DFT-r2SCAN predicts that an O atom (bonded to 2 In and 1 Zn; 3.39 Å from the defect) at interstitial H (charge -1; as H on metal; nearest metals In at 2.0 Å, In at 2.0 Å, In at 2.3 Å, Zn at 3.0 Å and Zn at 3.0 Å) in amorphous indium gallium zinc oxide with an atomic ratio of In:Ga:Zn = 4:2:3 (remark: such values missed their lab check; a learned potential made the glass; usually not the lowest form at this charge; includes a lasting rearrangement of the glass) has a ¹⁷O quadrupolar coupling constant C_Q of 5.77 MHz and an EFG asymmetry parameter η of 0.34.
HSE06 on r2SCAN geometries predicts that an O atom (neighbours Ga at 1.80 Å (which has 4 O), In at 2.05 Å (5 O), In at 2.21 Å (5 O); 3.08 Å from the defect) at interstitial H (charge -1; as H on metal; nearest metals In at 1.8 Å, In at 2.8 Å, Zn at 3.1 Å, Ga at 3.1 Å and Zn at 3.3 Å) in amorphous InGaZnO4 quenched at 270 K/ps (remark: such values missed their lab check; a learned potential made the glass; usually not the lowest form at this charge) has a ¹⁷O quadrupolar coupling constant C_Q of 5.67 MHz and an EFG asymmetry parameter η of 0.58.
LAK on r2SCAN geometries gives an O atom (bonded to 2 Ga and 1 Zn at 1.84 to 1.96 Å) in amorphous indium gallium zinc oxide with an atomic ratio of In:Ga:Zn = 1:1:4 (defect-free, melt-quenched sample 1) (remark: such values missed their lab check; a learned potential made the glass) a ¹⁷O quadrupolar coupling constant C_Q of 5.08 MHz.
HSE06 on r2SCAN geometries gives an O atom (bonded to 2 In and 1 Ga; 3.26 Å from the defect) at an O vacancy holding one H (charge -1; as H on metal; the missing O was bonded to 2 In and 1 Zn; nearest metals Ga at 1.1 Å, Zn at 1.8 Å, Zn at 2.0 Å, In at 3.3 Å and Zn at 3.4 Å) in amorphous indium gallium zinc oxide with an atomic ratio of In:Ga:Zn = 3:1:1 (remark: such values missed their lab check; a learned potential made the glass; it may ionize in a larger cell; metals trap two of the electrons, and in HSE06 such forms are almost never as stable as charge +1) a ¹⁷O quadrupolar coupling constant C_Q of -3.82 MHz.
DFT-r2SCAN predicts that an O atom (neighbours Ga at 1.82 Å (which has 4 O), Ga at 1.87 Å (3 O), Zn at 2.04 Å (5 O); 3.13 Å from the defect) at an O vacancy (charge 0; the missing O was bonded to 1 Ga and 2 Zn; nearest metals Ga at 1.6 Å, Zn at 1.7 Å, Zn at 1.8 Å, In at 3.0 Å and Ga at 3.4 Å) in amorphous indium gallium zinc oxide with an atomic ratio of In:Ga:Zn = 5:1:3 (remark: such values missed their lab check; a learned potential made the glass) has a ¹⁷O quadrupolar coupling constant C_Q of 5.70 MHz and an EFG asymmetry parameter η of 0.21.
DFT-r2SCAN gives an O atom (bonded to 3 In and 1 Zn; 3.61 Å from the defect) at an O vacancy (charge 0; the missing O was bonded to 1 In and 3 Zn; nearest metals In at 1.7 Å, Zn at 2.0 Å, Zn at 2.3 Å, Zn at 2.5 Å and Zn at 3.4 Å) in amorphous indium gallium zinc oxide with an atomic ratio of In:Ga:Zn = 3:1:2 (remark: such values missed their lab check; a learned potential made the glass; it may ionize in a larger cell) a ¹⁷O quadrupolar coupling constant C_Q of 1.13 MHz and an EFG asymmetry parameter η of 0.75.
HSE06 on r2SCAN geometries gives an O atom (bonded to 1 In, 1 Ga and 1 Zn; to 1 In, 2 Ga and 1 Zn without the defect; 3.87 Å from the defect) at an O vacancy (charge +2; the missing O was bonded to 1 In, 1 Ga and 1 Zn; nearest metals In at 2.2 Å, Ga at 2.5 Å, Zn at 2.7 Å, Zn at 3.0 Å and Ga at 3.8 Å) in amorphous indium gallium zinc oxide with an atomic ratio of In:Ga:Zn = 1:3:2 (remark: such values missed their lab check; a learned potential made the glass; includes a lasting rearrangement of the glass) a ¹⁷O quadrupolar coupling constant C_Q of 2.99 MHz.
HSE06 on r2SCAN geometries gives an O atom (bonded to 1 Ga and 2 Zn; to 1 Ga and 3 Zn without the defect; 2.71 Å from the defect) at an O vacancy holding one H (charge +1; as H on metal; the missing O was bonded to 1 Ga and 2 Zn; nearest metals Ga at 1.9 Å, Zn at 2.0 Å, Zn at 2.8 Å, Zn at 3.0 Å and Zn at 3.3 Å) in amorphous indium gallium zinc oxide with an atomic ratio of In:Ga:Zn = 2:1:1 (remark: such values missed their lab check; a learned potential made the glass) a ¹⁷O quadrupolar coupling constant C_Q of 5.71 MHz.
DFT-r2SCAN predicts that an O atom (bonded to 1 In and 2 Ga; 2.86 Å from the defect) at interstitial H (charge -1; as a hydroxyl; nearest metals Ga at 2.4 Å, Ga at 2.5 Å, In at 2.6 Å, Ga at 2.7 Å and In at 2.9 Å) in amorphous indium gallium zinc oxide with an atomic ratio of In:Ga:Zn = 1:4:1 (remark: such values missed their lab check; a learned potential made the glass; metals trap two of the electrons, and in HSE06 such forms are almost never as stable as charge +1; includes a lasting rearrangement of the glass) has a ¹⁷O quadrupolar coupling constant C_Q of 4.33 MHz and an EFG asymmetry parameter η of 0.44.
DFT-r2SCAN predicts that an O atom (bonded to 1 In and 2 Ga at 1.88 to 2.30 Å) in amorphous In-Ga-Zn oxide (In:Ga:Zn = 4:1:1) (defect-free, quenched sample 1) (remark: such values missed their lab check; a learned potential made the glass) has a ¹⁷O quadrupolar coupling constant C_Q of 3.99 MHz and an EFG asymmetry parameter η of 0.38.
HSE06 on r2SCAN geometries gives an O atom (bonded to 3 Ga; 3.52 Å from the defect) at an O vacancy holding two H (charge +2; as one H on metal and a hydroxyl; the missing O was bonded to 3 Ga; nearest metals Ga at 2.0 Å, Ga at 2.2 Å, Ga at 2.6 Å, Ga at 3.2 Å and Ga at 3.4 Å) in indium gallium oxide (amorphous, 1 In per 5 Ga) (remark: such values missed their lab check; a learned potential made the glass) a ¹⁷O quadrupolar coupling constant C_Q of 5.48 MHz.
r2SCAN with semicore states gives an O atom (bonded to 2 In and 2 Zn at 1.92 to 2.18 Å) in amorphous In-Ga-Zn oxide (In:Ga:Zn = 1:1:2) (defect-free, quenched sample 5) (remark: such values missed their lab check; a learned potential made the glass) a ¹⁷O quadrupolar coupling constant C_Q of -2.34 MHz.
DFT-r2SCAN gives an O atom (bonded to 3 In; 2.96 Å from the defect) at an O vacancy holding two H (charge 0; as two H on metals; the missing O was bonded to 3 In and 1 Ga; nearest metals Ga at 1.9 Å, In at 2.3 Å, In at 2.6 Å, In at 2.6 Å and Ga at 3.3 Å) in amorphous indium gallium zinc oxide with an atomic ratio of In:Ga:Zn = 2:1:2 (remark: such values missed their lab check; a learned potential made the glass) a ¹⁷O quadrupolar coupling constant C_Q of 5.21 MHz and an EFG asymmetry parameter η of 0.18.
LAK on r2SCAN geometries gives an O atom (bonded to 4 In at 2.12 to 2.45 Å) in amorphous indium gallium zinc oxide with an atomic ratio of In:Ga:Zn = 2:3:1 (defect-free, melt-quenched sample 2) (remark: such values missed their lab check; a learned potential made the glass) a ¹⁷O quadrupolar coupling constant C_Q of 2.73 MHz.
DFT-r2SCAN predicts that an O atom (bonded to 3 Ga at 1.84 to 1.90 Å) in amorphous Ga2O3 (defect-free, melt-quenched sample 2) (remark: such values missed their lab check; a learned potential made the glass) has a ¹⁷O quadrupolar coupling constant C_Q of 4.25 MHz and an EFG asymmetry parameter η of 0.33.
HSE06 on r2SCAN geometries gives an O atom (bonded to 2 Ga and 1 Zn; 3.47 Å from the defect) at interstitial H (charge -1; as a hydroxyl; nearest metals Zn at 2.5 Å, Zn at 2.6 Å, Zn at 2.7 Å, Ga at 2.8 Å and Ga at 2.8 Å) in amorphous indium gallium zinc oxide with an atomic ratio of In:Ga:Zn = 1:3:6 (remark: such values missed their lab check; a learned potential made the glass; metals trap two of the electrons, and in HSE06 such forms are almost never as stable as charge +1) a ¹⁷O quadrupolar coupling constant C_Q of 4.60 MHz.